Simulation summary

PBEsol on HSE06 geometries gives Ca on Hf's site next to S on O's site in monoclinic HfO2 (P21/c) (charge +1, spin 1/2, on the O site with 3 Hf at a mean 2.08 Å, about C1 symmetry, nucleus: Ca with 6 O at 2.15 to 2.42 Å and 1 S at 2.68 Å, part of the defect, 2.68 Å from the atom with the most spin) (remark: this charge is never the stable one; the isotropic part lacks core polarization) a ⁴³Ca Fermi contact coupling of -0.44 MHz and an anisotropic ⁴³Ca hyperfine constant b (A∥ = a + 2b) of -0.90 MHz.